Computed values

Calculations on C8H12Br2O (P-1) with r2SCAN+rVV10 yield a n(Br 4p) per atom summed over filled states of 5.1 and a band center ε_4p − E_VBM of occupied Br states of -1.36 eV.
Calculations on Zr3Cu4Si4 (Immm) with DFT (r2SCAN) yield a n(Zr 4d) per atom summed over filled states of 3.2, a Zr 4d-band center vs. E_F (occupied states) of -2.36 eV, a n(Cu 3d) per atom summed over filled states of 9.7, a Cu 3d-band center vs. E_F (occupied states) of -4.08 eV, a n(Si 3p) per atom summed over filled states of 3.3 and a Si 3p-band center vs. E_F (occupied states) of -3.72 eV.
With DFT (r2SCAN), we obtain for Sn3Pd4NiSr2 (P-4m2) a n(Ni 3d) per atom summed over filled states of 8.9, a Ni 3d-band center vs. E_F (occupied states) of -1.38 eV, a n(Pd 4d) per atom summed over filled states of 9.4, a Pd 4d-band center vs. E_F (occupied states) of -3.25 eV, a n(Sn 5s) per atom summed over filled states of 1.5 and a Sn 5s-band center vs. E_F (occupied states) of -7.62 eV.
With r2SCAN+rVV10, we obtain for CdKSbTe3 (P21/m) a n(K 3p) per atom summed over filled states of 6.0, a band center ε_3p − E_VBM of occupied K states of -14.09 eV, a n(Cd 4d) per atom summed over filled states of 10, a band center ε_4d − E_VBM of occupied Cd states of -8.51 eV, a n(Sb 5s) per atom summed over filled states of 1.9 and a band center ε_5s − E_VBM of occupied Sb states of -8.36 eV.
Calculations on Y4Pd2InGe4 (C2/m) with DFT (r2SCAN) yield a n(Y 4d) per atom summed over filled states of 2.1, an Y 4d-band center vs. E_F (occupied states) of -2.42 eV, a n(Pd 4d) per atom summed over filled states of 9.3, a Pd 4d-band center vs. E_F (occupied states) of -3.42 eV, a n(In 5s) per atom summed over filled states of 1.1 and an In 5s-band center vs. E_F (occupied states) of -6.09 eV.
With r2SCAN+rVV10, we obtain for Ba6AsP2Cl3 (C2/m) a n(P 3p) per atom summed over filled states of 5.0, a band center ε_3p − E_VBM of occupied P states of -0.38 eV, a n(Cl 3p) per atom summed over filled states of 5.8 and a band center ε_3p − E_VBM of occupied Cl states of -4.62 eV.
With DFT (r2SCAN), we obtain for Zn7Cu2Sc3 (R-3m) a n(Sc 3d) per atom summed over filled states of 2.1, a Sc 3d-band center vs. E_F (occupied states) of -1.56 eV, a n(Cu 3d) per atom summed over filled states of 9.8, a Cu 3d-band center vs. E_F (occupied states) of -3.20 eV, a n(Zn 3d) per atom summed over filled states of 10 and a Zn 3d-band center vs. E_F (occupied states) of -7.51 eV.
Calculations on Pt6Ba2GeAs (R-3m) with DFT (r2SCAN) yield a n(Ge 4p) per atom summed over filled states of 3.0, a Ge 4p-band center vs. E_F (occupied states) of -4.27 eV, a n(As 4s) per atom summed over filled states of 1.5, an As 4s-band center vs. E_F (occupied states) of -12.93 eV, a n(As 4p) per atom summed over filled states of 3.8 and an As 4p-band center vs. E_F (occupied states) of -5.06 eV.
Calculations on ZnCuPtHf (F-43m) with DFT (r2SCAN) yield a n(Zn 3d) per atom summed over filled states of 10 and a Zn 3d-band center vs. E_F (occupied states) of -7.36 eV.
With DFT (r2SCAN), we obtain for InIrRhNb (I-4m2) a n(Nb 4d) per atom summed over filled states of 4.1, a Nb 4d-band center vs. E_F (occupied states) of -3.44 eV, a n(Rh 4d) per atom summed over filled states of 8.3, a Rh 4d-band center vs. E_F (occupied states) of -3.12 eV, a n(Ir 5d) per atom summed over filled states of 8.0 and an Ir 5d-band center vs. E_F (occupied states) of -3.40 eV.
Calculations on Zr4SiC2P (P-6m2) with DFT (r2SCAN) yield a n(Zr 4d) per atom summed over filled states of 2.9, a n(Si 3p) per atom summed over filled states of 2.8, a Si 3p-band center vs. E_F (occupied states) of -2.50 eV, a n(C 2p) per atom summed over filled states of 3.3, a C 2p-band center vs. E_F (occupied states) of -3.06 eV and a n(P 3p) per atom summed over filled states of 3.8.
With DFT (r2SCAN), we obtain for In5Ru2Y4 (P2/m) a n(Y 4d) per atom summed over filled states of 2.0, an Y 4d-band center vs. E_F (occupied states) of -2.04 eV, a n(Ru 4d) per atom summed over filled states of 7.5, a Ru 4d-band center vs. E_F (occupied states) of -1.89 eV, a n(In 5s) per atom summed over filled states of 1.2 and an In 5s-band center vs. E_F (occupied states) of -5.56 eV.
Calculations on CdAgKSe2 (Cmme) with r2SCAN+rVV10 yield a n(Se 4p) per atom summed over filled states of 5.1 and a band center ε_4p − E_VBM of occupied Se states of -2.01 eV.
Calculations on RuLa3Ba (Pmmm) with DFT (r2SCAN) yield a n(Ru 4d) per atom summed over filled states of 7.4 and a Ru 4d-band center vs. E_F (occupied states) of -2.35 eV.
Calculations on GaInAu2La (P4/nmm) with DFT (r2SCAN) yield a n(In 5s) per atom summed over filled states of 1.3, an In 5s-band center vs. E_F (occupied states) of -5.86 eV, a n(In 5p) per atom summed over filled states of 2.3, an In 5p-band center vs. E_F (occupied states) of -2.72 eV, a n(Ga 4s) per atom summed over filled states of 1.2 and a Ga 4s-band center vs. E_F (occupied states) of -6.52 eV.
With r2SCAN+rVV10, we obtain for PbBaOS (Pca21) a n(O 2p) per atom summed over filled states of 5.2, a band center ε_2p − E_VBM of occupied O states of -1.73 eV, a n(S 3p) per atom summed over filled states of 4.9 and a band center ε_3p − E_VBM of occupied S states of -1.59 eV.